C1 Cr2 Hf1 N2 (No. 156) was studied in DFT (PBE), where its DOS within ~0.2 eV of E$_{F}$ equals 0.525 states/eV per atom, its electron spin polarization in an energy window around E$_{F}$ equals 53.04 % and its maximum local spin moment equals 2.554 μB.

ThRu2Pb2 (I4/mmm) was studied in MS2, where its DOS within ~0.2 eV of E$_{F}$ equals 0.494 states/eV per atom.

Ag2CuSn (P-6m2) (at 4 GPa) was studied in DFT (PBEsol), where its DOS within ~0.2 eV of E$_{F}$ equals 0.313 states/eV per atom.

Al1 Cu1 Ti2 (No. 47) was studied in SCAN, where its DOS within ~0.2 eV of E$_{F}$ equals 0.827 states/eV per atom and its mean magnitude of the group velocity on the Fermi surface equals 3.621 10⁵ m/s.

Within DFT-LDA, C3 Ge2 Si5 (No. 160) (+1% biaxial strain parallel to (0001)) is found to have a DOS within ~0.2 eV of E$_{F}$ of 0.216 states/eV per atom.

Ag2 Al1 Cu2 (No. 160) was studied in r2SCAN meta-GGA, where its DOS within ~0.2 eV of E$_{F}$ equals 0.279 states/eV per atom.

Within DFT (PBEsol), HfV4N5 (I4/m) is found to have a DOS within ~0.2 eV of E$_{F}$ of 0.531 states/eV per atom.

Within r2SCAN meta-GGA, N1 Ni2 V2 (No. 123) is found to have a DOS within ~0.2 eV of E$_{F}$ of 1.048 states/eV per atom.

CuPt-ordered In2SbAs (R3m) was studied in DFT-LDA (remark: doubtful), where its DOS within ~0.2 eV of E$_{F}$ equals 0.030 states/eV per atom.

ordered Ta$_{0.5}$Nb$_{0.5}$Ru$_{3}$ (No. 123) (uniaxial strain ∥ [100]: +1.5%) was studied in PW91, where its DOS within ~0.2 eV of E$_{F}$ equals 1.173 states/eV per atom.

Within AM05, Au1 Ge1 Lu1 (No. 186) (uniaxial strain ∥ [11$\bar{2}$0]: -0.75%) (remark: doubtful) is found to have a DOS within ~0.2 eV of E$_{F}$ of 0.141 states/eV per atom.

Ni1 Pd1 (No. 187) (at the lattice parameters of NiCu) was studied in DFT (PBEsol), where its DOS within ~0.2 eV of E$_{F}$ equals 1.597 states/eV per atom, its mean magnitude of the group velocity on the Fermi surface equals 2.659 10⁵ m/s, its electron spin polarization in an energy window around E$_{F}$ equals -71.24 %, its maximum local spin moment equals 0.711 μB, its free-carrier plasma energy averaged over all directions equals 7.339 eV and its in-plane Drude plasma frequency equals 7.499 eV.

Within r2SCAN meta-GGA, perovskite-type YRh$_{3}$B (+4.5% biaxial strain in (110), no Poisson relaxation) is found to have a DOS within ~0.2 eV of E$_{F}$ of 0.750 states/eV per atom, a ΔE vs. the undeformed cell of 72.74 meV/atom and a mean in-plane stress (negative in compression) of 15.91 GPa.

Within AM05, Al1 Ge1 La1 (No. 109) is found to have a DOS within ~0.2 eV of E$_{F}$ of 0.181 states/eV per atom.

Ce1 La1 Se2 Ta2 (No. 99) was studied in DFT-LDA, where its DOS within ~0.2 eV of E$_{F}$ equals 1.363 states/eV per atom.

Co6 Nb1 Ti1 (No. 187) ([0001]–[1$\bar{1}$00] shear strain: +2.25%) was studied in DFT (PBEsol), where its DOS within ~0.2 eV of E$_{F}$ equals 1.169 states/eV per atom, its maximum local spin moment equals 0.000 μB, its ΔE vs. the undeformed cell equals 2.022 meV/atom and its shear component of the stress tensor equals 2.506 GPa.